Simulation summary

PBEsol on r2SCAN+rVV10 geometries gives an unsupported (001) nanosheet comprising 6 cationic layers of orthorhombic Pca21-HfO2 (polar axis c, 1×2 cell, with 2 × (OH⁻ added on the positive face and H⁺ added on the negative face), doped with 2 Sm for Hf and 1 O vacancy per 52 Å² cell, dopants in the outermost cation layer at the polarization's negative face) (remark: the same calculation in r2SCAN+rVV10 missed its lab check; the doped film is only metastable with the dopants in the middle; includes a rearrangement of a face with the dopants in the middle) a segregation energy from the film center, negative if favorable of -0.423 eV per Sm.